With LAK with a full core hole on r2SCAN geometries, we obtain for an O atom (neighbours Ga at 1.85 Å (which has 4 O), Ga at 1.99 Å (5 O), In at 2.25 Å (6 O)) in amorphous In-Ga oxide (In:Ga = 1:5) (defect-free, quenched sample 4, 1 eV broadening, energy scale calibrated to ZnO's measured peak) (remark: not checked against measurements; a learned potential made the glass) an oxygen K-edge photoabsorption cross section at peak 1 of 3 of 0.86 Mb, a peak absorption cross section at the oxygen K edge (2nd peak out of 3) of 0.77 Mb and an O K-edge XAS peak height (absolute cross section, 3rd of 3 peaks) of 0.35 Mb.
With r2SCAN with a full core hole, we obtain for an O atom (neighbours Ga at 1.83 Å (which has 4 O), Ga at 1.87 Å (5 O), In at 2.16 Å (6 O)) in amorphous oxide of In and Ga in the atomic ratio 1:2 (defect-free, melt-quenched sample 5, broadened by 1 eV, energy scale aligned to the experimental peak of ZnO) (remark: not checked against measurements; a learned potential made the glass) an oxygen K-edge photoabsorption cross section at peak 1 of 3 of 1.24 Mb, a peak absorption cross section at the oxygen K edge (2nd peak out of 3) of 0.94 Mb and an O K-edge XAS peak height (absolute cross section, 3rd of 3 peaks) of 0.67 Mb.
With r2SCAN with half a core hole, we obtain for an O atom (neighbours Ga at 1.92 Å (which has 4 O), Zn at 1.96 Å (4 O), Zn at 2.07 Å (4 O), Zn at 2.08 Å (4 O); 2.9 Å from the defect) at an O vacancy (charge +2; the missing O was bonded to 2 In and 2 Zn; nearest metals In at 2.4 Å, Zn at 2.4 Å, In at 2.4 Å, Zn at 2.5 Å and Zn at 3.2 Å) in a-InGaZnO4 (cooling rate 270 K/ps) (broadening = 1 eV, energy calibrated to expt. ZnO peak) (remark: not checked against measurements; a learned potential made the glass) an O K-edge XAS cross section at the maximum of the sole peak of 1.48 Mb.
With r2SCAN with half a core hole, we obtain for an O atom (neighbours Ga at 1.87 Å (which has 4 O), Zn at 1.95 Å (5 O), Zn at 2.12 Å (4 O), Zn at 2.15 Å (4 O)) in amorphous In-Ga-Zn oxide (In:Ga:Zn = 1:3:2) (defect-free, quenched sample 6, 1 eV broadening, energy scale calibrated to ZnO's measured peak) (remark: not checked against measurements; a learned potential made the glass) an oxygen K-edge photoabsorption cross section at peak 1 of 2 of 1.57 Mb and a peak absorption cross section at the oxygen K edge (2nd peak out of 2) of 0.58 Mb.
Calculations on an O atom (neighbours Ga at 1.84 Å (which has 4 O), Zn at 1.89 Å (4 O), Zn at 2.07 Å (4 O)) in amorphous oxide of Ga and Zn in the atomic ratio 1:1 (defect-free, melt-quenched sample 7, broadened by 1 eV, energy scale aligned to the experimental peak of ZnO) with LAK with a full core hole on r2SCAN geometries (remark: not checked against measurements; a learned potential made the glass) yield an oxygen K-edge photoabsorption cross section at peak 1 of 4 of 0.94 Mb, a peak absorption cross section at the oxygen K edge (2nd peak out of 4) of 1.02 Mb, an O K-edge XAS peak height (absolute cross section, 3rd of 4 peaks) of 0.74 Mb and a maximum cross-section of the 4th of 4 peaks in the O K-edge absorption spectrum of 0.38 Mb.
Calculations on an O atom (neighbours Ga at 1.82 Å (which has 4 O), Ga at 1.89 Å (5 O), Zn at 2.09 Å (4 O)) in amorphous oxide of Ga and Zn in the atomic ratio 2:1 (defect-free, melt-quenched sample 3, broadened by 1 eV, energy scale aligned to the experimental peak of ZnO) with r2SCAN with a full core hole (remark: not checked against measurements; a learned potential made the glass) yield an oxygen K-edge photoabsorption cross section at peak 1 of 3 of 1.11 Mb, a peak absorption cross section at the oxygen K edge (2nd peak out of 3) of 0.72 Mb and an O K-edge XAS peak height (absolute cross section, 3rd of 3 peaks) of 0.52 Mb.
Calculations on an O atom (neighbours Zn at 1.95 Å (which has 4 O), Zn at 1.96 Å (4 O), Zn at 1.96 Å (4 O), In at 2.39 Å (6 O)) in amorphous multicomponent oxide with In, Ga and Zn cations in a mole ratio of 2:1:3 (defect-free, melt-quenched sample 3, broadened by 1 eV, energy scale aligned to the experimental peak of ZnO) with LAK with a full core hole on r2SCAN geometries (remark: not checked against measurements; a learned potential made the glass) yield an oxygen K-edge photoabsorption cross section at peak 1 of 4 of 0.89 Mb, a peak absorption cross section at the oxygen K edge (2nd peak out of 4) of 0.92 Mb, an O K-edge XAS peak height (absolute cross section, 3rd of 4 peaks) of 0.85 Mb and a maximum cross-section of the 4th of 4 peaks in the O K-edge absorption spectrum of 0.40 Mb.
With r2SCAN with a full core hole, we obtain for an O atom (of a hydroxyl; neighbours Zn at 2.01 Å (which has 4 O), In at 2.27 Å (5 O), In at 2.62 Å (7 O); H at 0.970 Å; 0.97 Å from the defect) at interstitial H (charge +1; as a hydroxyl; nearest metals Zn at 2.4 Å, In at 2.7 Å, In at 2.8 Å, Zn at 2.9 Å and Ga at 3.2 Å) in amorphous In-Ga-Zn oxide (In:Ga:Zn = 1:4:1) (1 eV broadening, energy scale calibrated to ZnO's measured peak) (remark: not checked against measurements; a learned potential made the glass) an oxygen K-edge photoabsorption cross section at peak 1 of 2 of 1.69 Mb and a peak absorption cross section at the oxygen K edge (2nd peak out of 2) of 0.70 Mb.
Calculations on an O atom (of a hydroxyl; neighbours Zn at 1.97 Å (which has 4 O), In at 2.14 Å (5 O), In at 2.55 Å (6 O); H at 0.974 Å; 0.97 Å from the defect) at interstitial H (charge +1; as a hydroxyl; nearest metals Zn at 2.3 Å, Ga at 2.6 Å, In at 2.6 Å, In at 2.7 Å and Ga at 2.9 Å) in amorphous multicomponent oxide with In, Ga and Zn cations in a mole ratio of 2:3:1 (broadening = 1 eV, energy calibrated to expt. ZnO peak) with r2SCAN with half a core hole (remark: not checked against measurements; a learned potential made the glass) yield an oxygen K-edge photoabsorption cross section at peak 1 of 3 of 0.69 Mb, a peak absorption cross section at the oxygen K edge (2nd peak out of 3) of 1.29 Mb and an O K-edge XAS peak height (absolute cross section, 3rd of 3 peaks) of 0.58 Mb.
Calculations on an O atom (neighbours In at 2.03 Å (which has 5 O), In at 2.09 Å (6 O), In at 2.12 Å (5 O)) in amorphous oxide of In and Ga in the atomic ratio 1:1 (defect-free, melt-quenched sample 5, broadened by 1 eV, energy scale aligned to the experimental peak of ZnO) with LAK with a full core hole on r2SCAN geometries (remark: not checked against measurements; a learned potential made the glass) yield an oxygen K-edge photoabsorption cross section at peak 1 of 5 of 0.87 Mb, a peak absorption cross section at the oxygen K edge (2nd peak out of 5) of 0.71 Mb, an O K-edge XAS peak height (absolute cross section, 3rd of 5 peaks) of 0.74 Mb, a maximum cross-section of the 4th of 5 peaks in the O K-edge absorption spectrum of 0.57 Mb and a maximum cross-section of the 5th of 5 peaks in the O K-edge absorption spectrum of 0.40 Mb.
Calculations on an O atom (of a hydroxyl; neighbours In at 2.16 Å (which has 6 O), In at 2.30 Å (5 O), In at 2.37 Å (6 O); H at 0.979 Å; 0.98 Å from the defect) at interstitial H (charge +1; as a hydroxyl; nearest metals In at 2.5 Å, In at 2.5 Å, In at 2.6 Å, In at 3.1 Å and Ga at 3.3 Å) in amorphous multicomponent oxide with In, Ga and Zn cations in a mole ratio of 3:2:1 (broadening = 1 eV, energy calibrated to expt. ZnO peak) with r2SCAN with half a core hole (remark: not checked against measurements; a learned potential made the glass) yield an oxygen K-edge photoabsorption cross section at peak 1 of 2 of 0.90 Mb and a peak absorption cross section at the oxygen K edge (2nd peak out of 2) of 1.17 Mb.
Calculations on an O atom (neighbours Ga at 1.87 Å (which has 4 O), In at 2.09 Å (5 O), In at 2.21 Å (7 O), Zn at 2.44 Å (5 O)) in amorphous In-Ga-Zn oxide (In:Ga:Zn = 1:1:2) (defect-free, quenched sample 5, 1 eV broadening, energy scale calibrated to ZnO's measured peak) with r2SCAN with a full core hole (remark: not checked against measurements; a learned potential made the glass) yield an oxygen K-edge photoabsorption cross section at peak 1 of 2 of 0.61 Mb and a peak absorption cross section at the oxygen K edge (2nd peak out of 2) of 0.99 Mb.